Simulation summary

revTPSS run on monoclinic Nb2TaHfN4 in P2/m, #10 (remark: doubtful: it includes the strain energy of another functional's geometry) finished: energy of formation = -1.18 eV/atom
PBE+D3 run on delafossite AlAuO2 in R-3m, #166 finished: energy of formation = -1.67 eV/atom
PBEsol run on monoclinic LuGa3O6 in Cm, #8 finished: energy of formation = -2.39 eV/atom
SevenNet-0 (machine-learned potential) run on trigonal Sn6O in P-31c, #163 finished: energy of formation = -0.19 eV/atom
LDA run on trigonal potassium hexafluorostannate in P-3m1, #164 (remark: doubtful: it includes the strain energy of another functional's geometry) finished: energy of formation = -2.87 eV/atom
r²SCAN run on orthorhombic NbIr2TiO8 in Cmmm, #65 (remark: doubtful: it includes the strain energy of another functional's geometry) finished: energy of formation = -2.03 eV/atom
PBE+U run on monoclinic VTlCs2O4 in P2_1/m, #11 finished: energy of formation = -2.10 eV/atom
r²SCAN run on rhombohedral CuAgLi4As2 in R3m, #160 (remark: doubtful: it includes the strain energy of another functional's geometry) finished: energy of formation = -0.52 eV/atom